DFT results

compound	symmetry	method	remark	formation enthalpy [eV atom⁻¹]
Na3As-type lithium phosphide	-	r2SCAN	-	-0.8
CoMoPt₂	Cmcm	SevenNet-0 (machine-learned potential)	-	-0.3
LiO₂Sc	P6₃/mmc	MS0	-	-3.1
CuMgRhSc	F-43m	PET-OMAD-S (machine-learned potential)	-	-0.5
Al₇Hf	Fm-3m	PET-OMat-S (machine-learned potential)	-	-0.2
Pt₂S₃Se₃Ta	P3m1	HSE06+D3(BJ)	-	-0.7
F₆GaRh	R-3	PET-MAD-S 1.6+D3(BJ) (machine-learned potential)	-	-2.3
Ba₃Ga₄Si₄Sr	P-6m2	WC	doubtful: it includes the strain energy of another functional's geometry	-0.5
AsPSe₄Y₆	C2/m	PET-OMAD-S (machine-learned potential)	-	-1.8
Nb2Se5	C2/m	HSE06	doubtful: it includes the strain energy of another functional's geometry	-0.5
PtAgCuAl	P42/mmc	HSE06	-	-0.4
AgBa₂O₄Sc	P4/mmm	PBEsol	-	-2.6
Ga₄LaSc	P6/mmm	HSE06	-	-0.7
Ag₂BePbSeTe₃	P1	PBEsol	-	-0.1
NSnZr₂	R-3m	rSCAN	doubtful: it includes the strain energy of another functional's geometry	-1.2
Hf₂S₂Se₃Te₃Zr₂	Pm	rVV10	-	-1.2
Ca₂CuInS₄	I-42m	PET-MAD-S 1.6 (machine-learned potential)	-	-1.4
AgRbSe	P4/nmm	r2SCAN	-	-0.8
PtTa	P4/mmm	RPA@r2SCAN	-	-0.7
As₂In₂ORb₂	C2/m	SevenNet-l3i5+D3(BJ) (machine-learned potential)	-	-0.7
In2GaPSb2	P3m1	r2SCAN	-	-0.2
Al₃As₅Ga₂	R3m	MACE-MPA-0 (machine-learned potential)	-	-0.4
BaF₆NaRb₂	Fm-3m	PET-MAD-S 1.6 (machine-learned potential)	-	-2.9
Cd₅Hg₂S₆Se	Imm2	r2SCAN-L	doubtful: it includes the strain energy of another functional's geometry	-0.6
LiS₃V	Cm	RPA@r2SCAN	-	-0.9
Au₂SbSc	I4/mmm	PBEsol	-	-0.6
Br₂PSbSr₄	I-4m2	PET-OMAD-S (machine-learned potential)	-	-1.6
Rb5NaSOTe	P4mm	PBEsol	-	-1.0
AsP₃Sn₂Zn₂	C2	HSE06	doubtful: it includes the strain energy of another functional's geometry	-0.2
AlIn₂N₄Sc	P2/m	RPA@r2SCAN	doubtful: it includes the strain energy of another functional's geometry	-0.7
Ge₂MoTi	Imm2	r2SCAN+D3(BJ)-ATM	-	-0.2
Ge₂Hf₂SiTiZr₃	Amm2	PBEsol	-	-0.8